Simulation summary

1. Cl-covered Ge(001)-2×1, reaction GeH4(g) + Cl* → GeH3* + HCl(g) (exchange with a surface group; the two bonds swap partners) at a surface Sn atom next to Ge, 2.56 nm² cell: transition-state theory on r2SCAN+rVV10 (remark: not checked against measurements) log10 r (r in s⁻¹ per free site), from the gas phase at 1 Torr and 300 °C -8.6, log10 r (r in s⁻¹ per free site), from the gas phase at 1 Torr and 400 °C -6.8, log10 r (r in s⁻¹ per free site), from the gas phase at 1 Torr and 500 °C -5.5
2. uncovered (110) face of tungsten, O atom (bonded to C and Al, and to W of the surface) of intact adsorbed AlMe2(OiPr), coverage 0.88 per nm²: RPBE ΔSCF on r2SCAN+rVV10 geometries (remark: not checked against measurements; at best metastable, as a reacted form is lower) core-level O 1s binding-energy shift (relative to O bonded to C and Al in gaseous AlMe2(OiPr), after adding the adsorbate-free surface's work function) -0.34 eV
3. alpha-SnO [P4/nmm, tetragonal], N–H defect pair (N_O–H_i), charge 0, atom: Sn with 1 N at 2.18 Å and 3 O at 2.18 to 2.28 Å, 2.2 Å from the defect: HSE06 ΔSCF on r2SCAN geometries (remark: such values missed their lab check, which had only other elements) Sn 3d core-level shift relative to the perfect crystal -0.27 eV
4. hydroxylated α-cristobalite SiO2(101) (4.9 OH/nm², single silanols), etch step (*CH2)2(*O)SiF + HF(g) + NH3(g) → (*CH2)2SiF2 + *OH + NH3(g) (HF breaking the Si-O back bond, with NH3 as the proton's relay; CH2 in place of two of the site's O neighbours), 1.63 nm² cell: HSE06-D3(BJ)//r2SCAN+rVV10 with a CCSD(T) cluster correction (remark: not checked against measurements) co-adsorption energy of the two reactant molecules (negative if bound) -1.32 eV, energy of reaction for infinitely separated reactants and products 0.07 eV, energy of the adsorbed products relative to the separated reactants -0.34 eV